First-principles data

We ran HSE06 on r2SCAN geometries on an O atom (bonded to 3 In and 1 Zn; 2.86 Å from the defect) at an O vacancy (charge +2; the missing O was bonded to 4 In; nearest metals In at 2.1 Å, In at 2.4 Å, In at 2.4 Å, In at 2.7 Å and In at 3.6 Å) in amorphous In-Ga-Zn oxide (In:Ga:Zn = 10:1:1) (remark: such values missed their lab check; a learned potential made the glass) and found that its NQCC C_Q for ¹⁷O is 2.81 MHz.
When an O atom (bonded to 3 Ga; 3.37 Å from the defect) at interstitial H (charge +1; as a hydroxyl; nearest metals Zn at 2.5 Å, Ga at 2.5 Å, Ga at 2.5 Å, Ga at 2.6 Å and Zn at 2.8 Å) in amorphous GaZnO_x (Ga/Zn = 1/1) is calculated with r2SCAN (remark: such values missed their lab check; a learned potential made the glass; includes a lasting rearrangement of the glass), the NQCC C_Q for ¹⁷O is 6.28 MHz and the electric field gradient asymmetry parameter is 0.23.
We ran LAK on r2SCAN geometries on an O atom (bonded to 2 In, 1 Ga and 1 Zn; 2.69 Å from the defect) at an O vacancy holding one H (charge -1; as H on metal; the missing O was bonded to 1 In, 1 Ga and 1 Zn; nearest metals In at 1.6 Å, Zn at 1.9 Å, Ga at 2.1 Å, Ga at 3.1 Å and Ga at 3.3 Å) in amorphous mixed oxide of indium, gallium and zinc in the atomic proportions 1:2:1 (remark: such values missed their lab check; a learned potential made the glass; it may ionize in a larger cell; metals trap two of the electrons, and in HSE06 such forms are almost never as stable as charge +1; includes a lasting rearrangement of the glass) and found that its NQCC C_Q for ¹⁷O is 4.68 MHz.
We ran LAK on r2SCAN geometries on an O atom (bonded to 3 Ga; 3.32 Å from the defect) at interstitial H (charge +1; as a hydroxyl; nearest metals Ga at 2.4 Å, Ga at 2.5 Å, Ga at 2.6 Å, Ga at 2.8 Å and Ga at 3.1 Å) in amorphous InGaO_x (In/Ga = 1/5) (remark: such values missed their lab check; a learned potential made the glass; includes a lasting rearrangement of the glass) and found that its NQCC C_Q for ¹⁷O is 6.04 MHz.
We ran r2SCAN on an O atom (bonded to 1 In, 1 Ga and 1 Zn at 1.86 to 2.05 Å) in amorphous In-Ga-Zn oxide (In:Ga:Zn = 1:4:1) (defect-free, quenched sample 7) (remark: such values missed their lab check; a learned potential made the glass) and found that its NQCC C_Q for ¹⁷O is 5.12 MHz and its electric field gradient asymmetry parameter is 0.66.
We ran r2SCAN on an O atom (bonded to 1 In and 3 Zn; 3.65 Å from the defect) at interstitial H (charge -1; as H on metal; nearest metals Zn at 1.7 Å, In at 1.8 Å, Zn at 2.7 Å, Zn at 2.8 Å and Zn at 3.0 Å) in amorphous In-Ga-Zn oxide (In:Ga:Zn = 2:1:3) (remark: such values missed their lab check; a learned potential made the glass; usually not the lowest form at this charge; includes a lasting rearrangement of the glass) and found that its NQCC C_Q for ¹⁷O is 1.61 MHz and its electric field gradient asymmetry parameter is 0.71.
We ran HSE06 on r2SCAN geometries on an O atom (bonded to 2 In and 1 Ga; 2.61 Å from the defect) at an O vacancy with one H 2.4 Å away (charge -1; as H on metal; the missing O was bonded to 1 In and 2 Ga; the metals nearest to the vacant site are Ga at 1.3 Å, In at 1.9 Å, Ga at 2.2 Å, Ga at 3.6 Å and In at 3.6 Å) in amorphous InGaO_x (In/Ga = 1/1) (remark: such values missed their lab check; a learned potential made the glass; metals trap two of the electrons, and in HSE06 such forms are almost never as stable as charge +1) and found that its NQCC C_Q for ¹⁷O is 3.85 MHz.
We ran r2SCAN on an O atom (bonded to 2 In and 2 Ga; 2.46 Å from the defect) at an O vacancy holding one H (charge -1; as H on metal; the missing O was bonded to 1 In and 2 Ga; nearest metals Ga at 1.6 Å, In at 1.7 Å, Ga at 2.1 Å, Ga at 3.2 Å and Ga at 3.8 Å) in amorphous InGaO_x (In/Ga = 1/2) (remark: such values missed their lab check; a learned potential made the glass; metals trap two of the electrons, and in HSE06 such forms are almost never as stable as charge +1) and found that its NQCC C_Q for ¹⁷O is -2.66 MHz and its electric field gradient asymmetry parameter is 0.61.
When an O atom (bonded to 3 In and 1 Zn; 3.55 Å from the defect) at an O vacancy (charge 0; the missing O was bonded to 3 In; nearest metals In at 1.6 Å, In at 1.7 Å, In at 2.0 Å and In at 3.8 Å) in amorphous InZnO_x (In/Zn = 5/1) is calculated with r2SCAN (remark: such values missed their lab check; a learned potential made the glass; the sign means little, as η is near 1), the NQCC C_Q for ¹⁷O is -3.16 MHz and the electric field gradient asymmetry parameter is 0.97.
We ran HSE06 on r2SCAN geometries on an O atom (bonded to 3 Ga; 3.61 Å from the defect) at interstitial H (charge +1; as a hydroxyl; nearest metals Ga at 2.4 Å, Ga at 2.5 Å, Ga at 2.9 Å, Ga at 3.1 Å and Zn at 3.3 Å) in amorphous GaZnO_x (Ga/Zn = 5/1) (remark: such values missed their lab check; a learned potential made the glass) and found that its NQCC C_Q for ¹⁷O is 5.58 MHz.
When an O atom (of a hydroxyl; neighbours Zn at 2.01 Å (which has 4 O), In at 2.10 Å (5 O), In at 2.54 Å (6 O); H at 0.997 Å; 1.0 Å from the defect) at interstitial H (charge +1; as a hydroxyl; nearest metals Zn at 2.3 Å, Zn at 2.5 Å, In at 2.8 Å, In at 2.8 Å and In at 3.0 Å) in amorphous InZnO_x (In/Zn = 1/3) is calculated with HSE06 on r2SCAN geometries (remark: such values missed their lab check; a learned potential made the glass; includes a lasting rearrangement of the glass), the NQCC C_Q for ¹⁷O is -4.58 MHz and the electric field gradient asymmetry parameter is 0.51.
When an O atom (bonded to 2 In and 2 Zn at 2.07 to 2.24 Å) in amorphous InZnO_x (In/Zn = 1/2) (defect-free, quenched sample 3) is calculated with r2SCAN (remark: such values missed their lab check; a learned potential made the glass), the NQCC C_Q for ¹⁷O is -1.82 MHz and the electric field gradient asymmetry parameter is 0.49.
We ran HSE06 on r2SCAN geometries on an O atom (bonded to 3 In and 1 Ga at 1.85 to 2.43 Å) in amorphous mixed oxide of indium, gallium and zinc in the atomic proportions 3:2:1 (defect-free, quenched sample 6) (remark: such values missed their lab check; a learned potential made the glass) and found that its NQCC C_Q for ¹⁷O is -2.89 MHz.
When an O atom (bonded to 1 Ga and 2 Zn; 3.01 Å from the defect) (the higher in coupling of 2 such) at an O vacancy holding one H (charge -1; as H on metal; the missing O was bonded to 1 Ga and 2 Zn; nearest metals Ga at 1.8 Å, Zn at 1.9 Å, Zn at 2.5 Å, Ga at 2.9 Å and Zn at 3.4 Å) in amorphous mixed oxide of indium, gallium and zinc in the atomic proportions 1:3:6 is calculated with HSE06 on r2SCAN geometries (remark: such values missed their lab check; a learned potential made the glass; it may ionize in a larger cell; metals trap two of the electrons, and in HSE06 such forms are almost never as stable as charge +1), the NQCC C_Q for ¹⁷O is 4.98 MHz.
We ran HSE06 on r2SCAN geometries on an O atom (bonded to 1 Ga and 3 Zn; 3.18 Å from the defect) at an O vacancy holding one H (charge +1; as H on metal; the missing O was bonded to 1 Ga and 3 Zn; nearest metals Ga at 1.8 Å, Zn at 2.0 Å, Zn at 2.3 Å, Zn at 3.1 Å and Ga at 3.4 Å) in amorphous GaZnO_x (Ga/Zn = 1/2) (remark: such values missed their lab check; a learned potential made the glass; includes a lasting rearrangement of the glass) and found that its NQCC C_Q for ¹⁷O is -2.32 MHz.
When an O atom (bonded to 4 Zn; to 5 Zn without the defect; 3.28 Å from the defect) at interstitial H (charge -1; as a hydroxyl; nearest metals Zn at 2.4 Å, Zn at 2.5 Å, Zn at 2.6 Å, Zn at 2.6 Å and Zn at 2.8 Å) in amorphous Ga-Zn oxide (Ga:Zn = 1:5) is calculated with r2SCAN (remark: such values missed their lab check; a learned potential made the glass; it may ionize in a larger cell; metals trap two of the electrons, and in HSE06 such forms are almost never as stable as charge +1; includes a lasting rearrangement of the glass), the NQCC C_Q for ¹⁷O is -2.41 MHz and the electric field gradient asymmetry parameter is 0.52.
We ran HSE06 on r2SCAN geometries on an O atom (bonded to 1 In, 1 Ga and 2 Zn; 2.62 Å from the defect) at an O vacancy holding two H (charge 0; as two H on metals; the missing O was bonded to 2 Ga and 2 Zn; nearest metals Zn at 1.9 Å, Ga at 2.0 Å, Ga at 2.1 Å, Zn at 2.4 Å and Zn at 3.4 Å) in amorphous mixed oxide of indium, gallium and zinc in the atomic proportions 1:3:2 (remark: such values missed their lab check; a learned potential made the glass) and found that its NQCC C_Q for ¹⁷O is -2.81 MHz.
When an O atom (bonded to 1 In and 2 Zn; 2.91 Å from the defect) at two interstitial H from a split H2 (charge 0; as one H on metal and a hydroxyl; the metals nearest to either H are Zn at 1.6 Å, Zn at 2.4 Å, Zn at 2.5 Å, In at 2.6 Å and In at 2.7 Å) in amorphous InZnO_x (In/Zn = 1/5) is calculated with LAK on r2SCAN geometries (remark: such values missed their lab check; a learned potential made the glass; includes a lasting rearrangement of the glass), the NQCC C_Q for ¹⁷O is 4.44 MHz.
When an O atom (bonded to 1 In and 2 Ga; 2.88 Å from the defect) at an O vacancy holding one H (charge -1; as H on metal; the missing O was bonded to 1 In, 1 Ga and 1 Zn; nearest metals Ga at 1.5 Å, In at 1.8 Å, Zn at 2.1 Å, In at 3.6 Å and In at 3.6 Å) in amorphous mixed oxide of indium, gallium and zinc in the atomic proportions 2:1:1 is calculated with LAK on r2SCAN geometries (remark: such values missed their lab check; a learned potential made the glass; it may ionize in a larger cell; metals trap two of the electrons, and in HSE06 such forms are almost never as stable as charge +1), the NQCC C_Q for ¹⁷O is 4.75 MHz.
When an O atom (bonded to 1 In, 1 Ga and 2 Zn; 3.17 Å from the defect) at an O vacancy holding one H (charge -1; as H on metal; the missing O was bonded to 2 In and 2 Zn; nearest metals Zn at 1.7 Å, Zn at 2.0 Å, In at 2.3 Å, In at 2.4 Å and Ga at 3.5 Å) in amorphous mixed oxide of indium, gallium and zinc in the atomic proportions 5:1:3 is calculated with LAK on r2SCAN geometries (remark: such values missed their lab check; a learned potential made the glass; it may ionize in a larger cell; metals trap two of the electrons, and in HSE06 such forms are almost never as stable as charge +1), the NQCC C_Q for ¹⁷O is -2.24 MHz.
When an O atom (bonded to 3 Ga; to 4 Ga without the defect; 2.06 Å from the defect) at an O vacancy holding one H (charge -1; as H on metal; the missing O was bonded to 3 Ga; nearest metals Ga at 1.9 Å, Ga at 2.0 Å, Ga at 2.2 Å, Ga at 3.0 Å and Ga at 3.2 Å) in a-Ga2O3 is calculated with HSE06 on r2SCAN geometries (remark: such values missed their lab check; a learned potential made the glass; metals trap two of the electrons), the NQCC C_Q for ¹⁷O is 4.91 MHz.
When an O atom (bonded to 3 In and 1 Zn at 1.93 to 2.23 Å) in amorphous InZnO_x (In/Zn = 2/1) (defect-free, quenched sample 6) is calculated with r2SCAN (remark: such values missed their lab check; a learned potential made the glass), the NQCC C_Q for ¹⁷O is 1.90 MHz and the electric field gradient asymmetry parameter is 0.84.
When an O atom (bonded to 3 In; 2.76 Å from the defect) at an O vacancy holding two H (charge +2; as one H on metal and a hydroxyl; the missing O was bonded to 4 In; nearest metals In at 2.1 Å, In at 2.2 Å, In at 2.5 Å, In at 2.6 Å and Ga at 3.6 Å) in amorphous InGaO_x (In/Ga = 2/1) is calculated with LAK on r2SCAN geometries (remark: such values missed their lab check; a learned potential made the glass), the NQCC C_Q for ¹⁷O is 5.31 MHz.
When an O atom (bonded to 2 Ga and 1 Zn; 3.66 Å from the defect) at interstitial H (charge -1; as a hydroxyl; nearest metals Ga at 2.4 Å, Zn at 2.5 Å, Zn at 2.6 Å, Zn at 2.6 Å and Ga at 2.7 Å) in amorphous GaZnO_x (Ga/Zn = 2/1) is calculated with r2SCAN (remark: such values missed their lab check; a learned potential made the glass; metals trap two of the electrons; includes a lasting rearrangement of the glass), the NQCC C_Q for ¹⁷O is 5.26 MHz and the electric field gradient asymmetry parameter is 0.47.